* monoclinic zirconium dioxide [P21/c, #14], V(O)-V(O) pair, charge -1, spin 1/2, on the O site with 4 Zr at a mean 2.21 Å and the O site with 4 Zr at a mean 2.21 Å, about Ci symmetry, nucleus: Zr with 6 O at 2.05 to 2.29 Å, 3.36 Å from the atom with the most spin, mean of 2 alike: HSE06 (remark: not checked against measurements) quadrupole interaction constant eQV_zz/h for zirconium-91 -31.8 MHz, EFG asymmetry parameter η 0.60
* HZO [Pc, #7], C(O)-H(i) pair, polar orthorhombic phase, Hf and Zr in alternate (001) planes, charge 0, spin 1/2, on the O site with 2 Hf and 1 Zr at a mean 2.11 Å, about C1 symmetry, nucleus: Zr with 6 O at 2.05 to 2.29 Å and 1 C at 2.30 Å, 2.3 Å from the atom with the most spin: HSE06 (remark: this charge is never the stable one) quadrupole interaction constant eQV_zz/h for zirconium-91 -20.8 MHz, EFG asymmetry parameter η 0.35, local spin population from Voronoi analysis 0.048 electrons, net s-electron spin within the atom's projector augmented-wave sphere 0.010 electrons, p-orbital spin population in the atom's PAW sphere 0.005 electrons, d-orbital spin population in the atom's PAW sphere 0.026 electrons